{"compound": "a shorted capacitor of wurtzite Al0.86Sc0.14N (0001) between N-ended VN(111) electrodes", "system": "8 cation planes thick, ordered alloy with zigzag chains of the rarer cation, rock-salt VN strained to fit the film, abrupt single-domain model", "method": "r²SCAN+rVV10", "remark": "not checked against measurements; an electrode reconstructed", "out-of-plane polarization in the film's middle as a share of the bulk's [%]": 100}
{"compound": "a shorted capacitor of wurtzite Zn0.67Mg0.33O (0001) between Ti(0001) electrodes", "system": "8 cation planes thick, ordered alloy with zigzag chains of the rarer cation, hcp Ti strained to fit the film, single domain", "method": "r²SCAN+rVV10", "remark": "not checked against measurements; an electrode reconstructed; an interface reacted; a band edge is near the Fermi level in r2SCAN+rVV10, so carriers may spill into the film", "out-of-plane polarization in the film's middle as a share of the bulk's [%]": 101}
{"compound": "T-phase (P4mm) PbTiO3 (001) layer between two grounded Al (001) contacts", "system": "16 cation-plane slab terminated by TiO2 at the bottom and PbO at the top, Al electrodes (fcc) strained in-plane to the film, abrupt interfaces, single domain, P down (toward the bottom interface)", "method": "r²SCAN+rVV10", "remark": "not checked against measurements; an electrode reconstructed; carriers spilled into the film in r2SCAN+rVV10, so barriers and fields reflect a pinned band edge, not the interface", "out-of-plane polarization in the film's middle as a share of the bulk's [%]": 76}
{"compound": "zero-bias junction of FE HfO2(001) (Pca2_1) with Ti-terminated TiN(111) on both sides", "system": "8 cation planes thick, rock-salt TiN strained to fit the film, abrupt single-domain model, polarization counted from cubic fluorite, with 1/2 O removed and 1/2 F added for each outermost cation at its top interface, polarized toward the top interface", "method": "r²SCAN+rVV10", "remark": "not checked against measurements", "out-of-plane polarization in the film's middle as a share of the bulk's [%]": 97}
{"compound": "shorted parallel-plate capacitor made of (0001)-oriented WZ AlN and (111)-oriented, titanium-terminated TiN electrodes", "system": "8 cation planes thick, rock-salt TiN strained to fit the film, abrupt single-domain model, with 2/3 N added for each outermost cation at its top interface, polarized away from the top interface", "method": "r²SCAN+rVV10", "remark": "not checked against measurements; an electrode reconstructed", "out-of-plane polarization in the film's middle as a share of the bulk's [%]": 99}